Calculated properties

crystal, system, functional, remark, result
"Si-O hydrolysis aided by F⁻ (aqueous, SiO2 modeled as the cluster SiF3-OSiH3)", "explicit solvation by 3 further H2O, 1 mol dm⁻³ etchant, associative mechanism as an alternative to the lowest route found", DLPNO-CCSD(T)/CBS//B3LYP-D4 plus ωB97M-V/SMD solvation, "this method missed its lab check; rough, as a constrained structure stands in for a saddle", maximum Gibbs energy rise from the reactants or any minimum to a later transition state at 25 °C 43.2 kJ/mol
"the aqueous cleavage of the Si-Si bond of Si(OH)-Si at a corner of a ten-atom cage cut from silicon and capped with H, as on a (111) face (a cluster model of silicon) by water (helped by H3PO4)", "3 further explicit waters, etchant at 1 mol/L, associative path", LC-ωPBE-D3(BJ)/SMD//B3LYP-D4, this method missed its lab check, maximum Gibbs energy rise from the reactants or any minimum to a later transition state at 25 °C 119.2 kJ/mol; common logarithm of the transition-state theory (TST) rate per bond per second in 1 molar etchant at 25 °C -8.1
"aqueous Zr(OH)3-OZr(OH)3 + HF2⁻ reaction (Zr–O cleavage, ZrO2 cluster model)", "no added explicit waters, c(etchant) = 1 mol dm⁻³, path starting with coordination of the new group to the metal", PBE0-D3(BJ)/SMD//B3LYP-D4, "this method missed its lab check; the metal has fewer neighbors than in many solids, so may react far more easily than its film; the metal may hold too few waters; with so few waters the barrier may be far off; ωB97M-V's barriers on metals are below measured ones; forms with a further bridge, which can be much lower, were left out", maximum Gibbs energy rise from the reactants or any minimum to a later transition state at 25 °C 64.7 kJ/mol; common logarithm of the transition-state theory (TST) rate per bond per second in 1 molar etchant at 25 °C 1.5
hydrolysis of the Si-Si bond in SiH2(SiH3)-SiH3 (a cluster model of silicon) in aqueous solution, "no added explicit waters, c(etchant) = 1 mol dm⁻³, adduct-free direct pathway", PBE0-D3(BJ)/SMD//B3LYP-D4, this method missed its lab check, maximum Gibbs energy rise from the reactants or any minimum to a later transition state at 25 °C 176.7 kJ/mol; log10(k_Eyring/s⁻¹) per bond at 25 °C in pure water -18.2
"Si nitride Si-N scission by HF (SiF3-NHSi(NH2)3 cluster, aqueous phase)", "associative pathway, 3 additional explicit waters, etchant concentration 1 mol/L", LC-ωPBE-D3(BJ)/SMD//B3LYP-D4, "this method missed its lab check; another path, with a much lower barrier, may be taken instead; ωB97M-V's Si-N barriers are far below those from measured etch rates", maximum Gibbs energy rise from the reactants or any minimum to a later transition state at 25 °C 44.1 kJ/mol; common logarithm of the transition-state theory (TST) rate per bond per second in 1 molar etchant at 25 °C 5.1
"aqueous cleavage of the Si-Ge bond of Si(OH)-Ge at a corner of a ten-atom cage cut from silicon and capped with H, as on a (111) face, with Si elsewhere (a cluster model of SiGe) by OH⁻", "explicit solvation by 3 further H2O, 1 mol dm⁻³ etchant, associative mechanism as an alternative to the lowest route found", ωB97M-V/SMD//B3LYP-D4, this method missed its lab check; ωB97M-V's barriers for Ge and SiGe are far above those from measured etch rates, maximum Gibbs energy rise from the reactants or any minimum to a later transition state at 25 °C 59.6 kJ/mol
OH⁻-mediated Si–N bond breaking in the SiF3-NHSiF3 cluster model of silicon nitride in water, "associative pathway, 3 additional explicit waters, etchant concentration 1 mol/L", ωB97M-V/SMD//B3LYP-D4, this method missed its lab check; ωB97M-V's Si-N barriers are far below those from measured etch rates, maximum Gibbs energy rise from the reactants or any minimum to a later transition state at 25 °C 84.7 kJ/mol; common logarithm of the transition-state theory (TST) rate per bond per second in 1 molar etchant at 25 °C -2.0
splitting of the Ti–N bond of TiF3-NHTi(OH)3 (a molecular model of the oxidised surface of titanium nitride) on reaction with HCl in water, "extra explicit H2O: 3, etchant: 1 mol/L, preassociated, pathway: metal binds incoming ligand first", LC-ωPBE-D3(BJ)/SMD//B3LYP-D4, "this method missed its lab check; the metal has fewer neighbors than in many solids, so may react far more easily than its film; the metal may hold too few waters; ωB97M-V's barriers on metals are below measured ones; forms with a further bridge, which can be much lower, were left out", maximum Gibbs energy rise from the reactants or any minimum to a later transition state at 25 °C 45.1 kJ/mol; decadic logarithm of the Eyring–Polanyi rate per bond in s⁻¹ at 25 °C with the pre-formed etchant complex at 1 mol dm⁻³ 4.9
oxidation of the Si–Ge bond in SiGe (modeled by the cluster SiH2(OH)-GeH3) by H2O2 combined with NH3 in aqueous solution, "3 additional explicit water molecules, 1 M preassociated etchant, stepwise oxidation", r2SCAN-D4/SMD//B3LYP-D4, this method missed its lab check; ωB97M-V's barriers for Ge and SiGe are far above those from measured etch rates, maximum Gibbs energy rise from the reactants or any minimum to a later transition state at 25 °C 26.1 kJ/mol; decadic logarithm of the Eyring–Polanyi rate per bond in s⁻¹ at 25 °C with the pre-formed etchant complex at 1 mol dm⁻³ 8.2
"aqueous cleavage of the Ge-Si bond of Ge(OH)-Si at a corner of a ten-atom cage cut from silicon and capped with H, as on a (111) face, with Si elsewhere (a cluster model of SiGe) by F⁻", "1 M etchant, +3 explicit H2O, direct reaction, no adduct formed", ωB97M-V/SMD//B3LYP-D4, this method missed its lab check; ωB97M-V's barriers for Ge and SiGe are far above those from measured etch rates, "maximum Gibbs energy rise from the reactants or any minimum to a later transition state at 25 °C 148.3 kJ/mol; common logarithm of the transition-state theory (TST) rate per bond per second in 1 molar etchant at 25 °C -13.2; log10 k_Eyring (second order, per bond, k in L mol⁻¹ s⁻¹, dilute limit, 25 °C) -13.2"
Si-O hydrolysis step in acidic wet etching of SiO2 (modeled by the Si(OH)3-OSi(OH)2F cluster) with aqueous H3O⁺, "associative pathway, 3 additional explicit waters, etchant concentration 1 mol/L", ωB97M-V/C-PCM//B3LYP-D4, "this method missed its lab check; a structure keeps a stray imaginary mode; probably too high, as the hydronium must stay beside the bond", maximum Gibbs energy rise from the reactants or any minimum to a later transition state at 25 °C 93.1 kJ/mol; common logarithm of the transition-state theory (TST) rate per bond per second in 1 molar etchant at 25 °C -3.5
"aqueous oxidation of the Si-Si bond of SiH-Si at a corner of a ten-atom cage cut from silicon and capped with H, as on a (111) face (a cluster model of silicon) by H2SO5", "extra explicit H2O: 3, etchant: 1 M and preassociated, oxidation: single-step", r2SCAN-D4/SMD//B3LYP-D4, this method missed its lab check, maximum Gibbs energy rise from the reactants or any minimum to a later transition state at 25 °C 96.0 kJ/mol; decadic logarithm of the Eyring–Polanyi rate per bond in s⁻¹ at 25 °C with the pre-formed etchant complex at 1 mol dm⁻³ -4.0